DFT results

Ni4UZn in F-43m, copper on the nickel site (CuNi), 1 out of 16
functional: MACE-MPA-0 (machine-learned potential)
substitution energy E_sub: 0.42 eV

AlSi2Ta5 in I4/mcm
functional: r2SCAN+rVV10
mean density of states in a window of roughly ±0.4 eV centred on EF: 0.245 states/eV per atom

CuLaSe3Sr in P21/m
functional: GGA-PBEsol
incompressibility: 49 GPa

La2Rh3Ge in P63/mmc, (10-10) surface, 14.6 Å film
functional: rev-vdW-DF2
remark: doubtful: it includes the strain energy of another functional's geometry
surface energy per unit area: 1.44 J/m2

HgMg2S4Zn(11-20) slab in P3m1, film 4.0 angstroms in thickness
functional: r²SCAN
ionisation energy: 6.48 eV

La2FeSnO6 in R-3, neutral Sn vacancy, 40-atom cell
functional: r²SCAN
remark: not the ground state
average outward movement of the atoms coordinating the defect site: 0.217 Å
greatest distance moved by any host atom: 0.762 Å

Mg2S4SeZn3 in I-4m2
functional: HSE
theoretical Eg: 3.47 eV

CaCoCuGe2 in I-4m2
functional: HSE
remark: doubtful: the run may have ended in a false, metastable or unconverged electronic or spin state
mean density of states in a window of roughly ±0.4 eV centred on EF: 0.295 states/eV per atom
spin polarization P close to the Fermi level: -5.76 %
max. atomic spin moment ms: 1.837 μ_B

HfNb2S8Ta, tellurium on the sulfur site (TeS) (next to 2 Nb and 1 Ta) in a sheet, 1 out of 24
functional: HSE
remark: doubtful
work function Φ: 5.51 eV

CuO4W(001) slab in P21/c, film 5.3 angstroms in thickness
functional: N12
remark: not the ground state
ionisation energy: 7.15 eV

TiSi2-type Al2Ru, zirconium on the aluminum site (ZrAl), 1 out of 16
functional: HSE
remark: doubtful: it includes the strain energy of another functional's geometry
substitution energy E_sub: 2.12 eV

Au2AgIn2 in Pmmn, neutral In interstitial, 30-atom cell, from the pure elements
functional: r²SCAN
E_form: 0.74 eV

Sc2CoSiGe in C2/m, (010) surface, 3.9 Å film
functional: DFT-LDA
mean density of states in a window of roughly ±0.2 eV centred on EF: 0.986 states/eV per atom

KLuO2 in P63/mmc, (11-20) surface, 8.4 Å film
functional: GGA-PBEsol
electron affinity: 1.16 eV

As3Ga5NP in Cm
functional: r²SCAN
cell volume per atom: 19.5 A^3/atom

O10SeSn2Te in C2
functional: r²SCAN
electron band mass: 0.44 mₑ